First-principles data

Within PBE0@PBE, the (010) surface of Mg2SnO4 (Pbam) (14.7 Å film) is found to have an electron affinity of 2.98 eV.
Within PBEsol, a neutral thallium-on-antimony antisite defect (Tl_Sb) in rhombohedral BrPSbTl (R3m) (28-atom cell) is found to have a mean outward shift of the defect site's first shell of neighbours of 0.124 Å and a largest shift of a host atom of 0.138 Å.